Calculated properties

C4H16B5NO11 in P1, triclinic, (001) in-plane biaxial strain of +1.5% by HSE12 -> theoretical smallest direct gap 7.684 eV
ScNbF8 in Amm2 by LDA (remark: doubtful: it includes the strain energy of another functional's geometry) -> formation energy -3.58 eV per atom
MoRuIrO6 in P-3m1, trigonal, at a pressure of 2 GPa by PBEsol -> density of states within about 0.4 eV of the Fermi level 0.354 states/eV per atom, spin polarisation near the Fermi level -23.96 %
RbInI4O12 in C2, monoclinic, (001) in-plane biaxial strain of +0.5% by PBEsol -> theoretical smallest direct gap 3.107 eV
Ni4BiSn2Sb in I4/mmm, tetragonal by PET-OMat-S (machine-learned potential) -> volume 18.6 Å³ per atom
Pb2SnZnTe4 in P4/mmm, tetragonal, at a pressure of 4 GPa by TPSS -> theoretical band gap 0.00 eV
SeOF2 (seleninyl difluoride) in P2_1/m, monoclinic by r2SCAN+D3(BJ) -> shear modulus (Hill average) 8.39 GPa, Young's modulus (Hill average) 21.17 GPa, Poisson's ratio (Hill average) 0.262
NiAu in R-3m, rhombohedral by MS-B86bl -> volume 14.3 Å³ per atom
Ir2Ta in Pnma by r2SCAN -> density of states within about 0.4 eV of the Fermi level 0.505 states/eV per atom, shear modulus (Hill average) 156.9 GPa, Young's modulus (Hill average) 404.6 GPa, Poisson's ratio (Hill average) 0.289, longitudinal speed of sound in a polycrystal 5.081 km/s, transverse speed of sound in a polycrystal 2.769 km/s
Co2AlSn2 in P-3m1, trigonal, (10-10) in-plane biaxial strain of +1% by HSE06 -> density of states within about 0.2 eV of the Fermi level 0.247 states/eV per atom, energy relative to the unstrained cell 2.494 meV/atom, mean in-plane stress, positive in tension 2.527 GPa
Ti3Ni4Ge4 in Immm, orthorhombic, (001) in-plane biaxial strain of +0.5% by PET-OMat-S (machine-learned potential) -> energy relative to the unstrained cell 0.579 meV/atom, mean in-plane stress, positive in tension 1.336 GPa
ScAl2Ga2N5 in I-4m2, tetragonal by PBEsol -> mean electron effective mass 0.54 electron masses